Simulation summary

- monoclinic GeMgS3 [P21/c]: r2SCAN+rVV10 c-axis hole effective mass 0.65 mₑ, hole effective mass along the b axis 2.0 mₑ, hole effective mass along a* 26 mₑ